{"compound": "α-ThSi2-type strontium disilicide", "method": "PBE", "lattice parameter a [Å]": 4.465, "c-axis length [Å]": 13.83, "experiment": "a = 4.438, c = 13.83 Å (α-ThSi2 type, high-pressure high-temperature synthesised form, X-ray diffraction)"}
{"compound": "tritantalum pentanitride", "system": "(001) thin film, approximately 10 Å thick, with Nb on the outermost Ta sites", "method": "PBEsol", "conduction band minimum below the vacuum level [eV]": 3.5}